{"formula": "oxygen vacancy with 2 incorporated hydrogen atoms near the interface of amorphous HfO₂ on amorphous InGa₃Zn₂O₈", "case": "1.4 Å into the amorphous InGa3Zn2O8 from interface 1", "xc": "HISS", "remark": "one site in one model; one charge is only metastable; the glass itself may hold the carrier; the passivant doesn't stay bonded at the defect; includes a wider rearrangement of the stack; the same calculation in HSE06 missed its lab check", "+2/0 trap level above the valence band edge of amorphous InGa₃Zn₂O₈ [eV]": 4.67}
{"formula": "interstitial H near the interface of amorphous Al2O3 on amorphous InGa3Zn2O8", "case": "0.6 Å into the amorphous InGa3Zn2O8 from interface 1, bonded to 1 O at charge +1, bonded to 1 Zn at charge -1", "xc": "r²SCAN", "remark": "one site in one model; one charge is only metastable; its depth differs with its charge; the same calculation in HSE06 missed its lab check", "+1/0 trap level above the valence band edge of amorphous InGa₃Zn₂O₈ [eV]": 4.43}